Simulation summary

bare CoSi2(111), ending in a Si-Co-Si trilayer, surface Si atom (bonded to 3 Co and 2 Si, and to Cl of the adsorbate; level with the adsorbate-free surface's top heavy atom) beside reacted Cl2 (split into 2 × Cl (on Co and Si)), coverage 0.91 per nm² / r2SCAN+rVV10 (remark: other products may be lower) / shortest Si–Co bond length: 2.21 Å / longest Si–Co bond length: 2.34 Å / shortest Si–Si bond: 2.56 Å / Si-Si bond length (max): 2.60 Å / distance from surface Si to the bonded Cl atom of the adsorbate: 2.17 Å